{"formula": "cyclopentadienyl (Cp) adlayer on W(110)", "case": "1.78 nm² cell", "xc": "RPBE//rev-vdW-DF2", "remark": "not checked against measurements", "adsorbate formation energy averaged over the layer, 3.9 nm⁻², with chemical potentials set by CH4(g) and H2(g) [eV]": 6.19}
{"formula": "interstitial Bi atom in OSG (SiCOH) with two methyl groups per three Si atoms", "case": "Fermi level at mid-gap", "xc": "HSE06 on r2SCAN geometries", "remark": "not checked against measurements; the glass is a bond-switching model", "preferred charge state [e]": 0.00}
{"formula": "OH-terminated α-cristobalite SiO2(101), 4.9 single SiOH/nm²", "case": "reaction O-Mg(C5H5)* + NH3 → O-Mg(NH2)* + CpH (co-reactant's ligand exchange; following O-H* + MgCp2 → O-Mg(C5H5)* + CpH; the grafted Mg is bonded to one O and one OH of the surface), 1.63 nm² cell", "xc": "transition-state theory on r2SCAN+rVV10", "remark": "this method missed its lab check on barriers", "log10 of the reaction rate per free site in s⁻¹ from the gas at 1 Torr and 300 °C": 0.1, "log10 of the reaction rate per free site in s⁻¹ from the gas at 1 Torr and 400 °C": 0.4, "common logarithm of the rate constant in s⁻¹ for the adsorbed reactant to cross the barrier at 100 °C": -4.3, "common logarithm of the rate constant in s⁻¹ for the adsorbed reactant to cross the barrier at 200 °C": -0.7, "common logarithm of the rate constant in s⁻¹ for the adsorbed reactant to cross the barrier at 300 °C": 1.7, "common logarithm of the rate constant in s⁻¹ for the adsorbed reactant to cross the barrier at 400 °C": 3.3}
{"formula": "gas-phase dissociation Pt(MeCp) → Pt + MeCp", "xc": "ωB97M-V//ωB97X-D3(BJ)", "remark": "not checked against measurements; a ground state's spin is unsure", "energy required to break the bond at T = 0 K [eV]": 2.34}
{"formula": "pristine Ru(0001)", "case": "surface Ru atom (bonded to 9 Ru, and to Ru of the adsorbate; level with the adsorbate-free surface's top heavy atom) beside the adsorbed product of the step RuO4 → RuO3* + O*, coverage 0.99 per nm²", "xc": "r2SCAN ΔSCF on r2SCAN+rVV10 geometries", "remark": "its lab check passed, but had no case like this; the product may have lower forms", "binding energy Eb of the ruthenium 3d5/2 level with respect to the Fermi energy after calibration to one experimental line [eV]": 279.72, "ΔBE(Ru 3d5/2) vs. the substrate peak [eV]": -0.27, "initial-state Ru 3d5/2 chemical shift referenced to the substrate signal [eV]": -0.20, "core-hole screening contribution to the Ru 3d5/2 BE shift relative to the substrate signal [eV]": -0.07}
{"formula": "gas-phase reaction AlH2F → AlF + H2", "xc": "r2SCAN+rVV10//ωB97M-V", "remark": "the same calculation in ωB97M-V missed its lab check on main-group barriers", "enthalpy barrier at 298 K for one step [kJ/mol]": 315.0}
{"formula": "β-Mo2N(001) surface reaction MoCl4(ad) + H(ad) → MoCl3(ad) + HCl(ad) (Mo/N termination)", "xc": "harmonic transition-state theory on optB88-vdW//rev-vdW-DF2", "remark": "the same calculation in rev-vdW-DF2 missed its lab check on barriers; only an estimate, as no saddle converged", "log10 of the forward rate constant in s⁻¹ at 200 °C, per site at unit coverages": -15.4, "log10 of the forward rate constant in s⁻¹ at 300 °C, per site at unit coverages": -10.2, "log10 of the forward rate constant in s⁻¹ at 400 °C, per site at unit coverages": -6.6, "base-10 logarithm of the per-site reverse rate constant in s⁻¹ at 300 °C and unit coverages": 8.1}
{"formula": "gaseous VO(NH2)2⁻", "case": "triplet, anion of: diamidooxovanadium", "xc": "ωB97X-D3(BJ)", "algebraically smallest sum of Hirshfeld atomic spin populations over one amido ligand": 0.03, "highest Hirshfeld spin population of any NH2 group": 0.05}
{"formula": "4H-SiC", "case": "pair made of a hydrogen interstitial and a magnesium atom occupying a silicon lattice site, 4H polytype, charge 0, spin 1/2, on the quasi-cubic site of Si, about C1 symmetry, nucleus: C with 4 Si at 1.88 to 1.90 Å, 2.84 Å from the atom with the most spin", "xc": "r2SCAN on HSE06 geometries", "site spin magnetisation (Voronoi-cell integration) [electrons]": 0.091}
{"formula": "cobalt silicide (CoSi2)", "sg": "Fm-3m", "case": "ruthenium interstitial", "xc": "RPBE", "remark": "not checked against measurements", "E_f − E_f,min for Ru sites, Co-rich limit bounded by zero native defect formation energy [eV]": 0.00, "E_f − E_f,min for Ru sites, Si-rich limit bounded by zero native defect formation energy [eV]": 0.43, "formation energy above that of the most favorable Ru site, for chemical potentials at the middle of their allowed range [eV]": 0.00}
{"formula": "monoclinic ZrO2(-111), hydroxylated (4.5 bridging OH per nm²)", "case": "reaction [C4H10O3P]H* + MoO2Cl2 → [C4H10O3P]MoO2Cl* + HCl at a full inhibitor layer of butylphosphonic acid (bound by BuPO3H2 + OH* → PC4H10O3* + H2O; 4.5 per nm²), 1.33 nm² cell, gas at 10 Pa", "xc": "transition-state theory on optB88-vdW//r2SCAN+rVV10", "remark": "not checked against measurements; a chelated product may be lower; the reference layer relaxed to a lower form; the separated products may be too high; with estimated vibrations", "Arrhenius activation energy for desorption of the gaseous product at 400 °C [eV]": 0.51, "log10 of the rate coefficient for desorption of the gaseous product in s⁻¹ at 400 °C": 11.2}
{"formula": "substitutional N on one S site with an adjacent S vacancy on the opposite side of free-standing monolayer 2H-WS2", "xc": "r2SCAN+rVV10", "thermodynamically stable charge state with the Fermi level at mid-gap [e]": 0.00}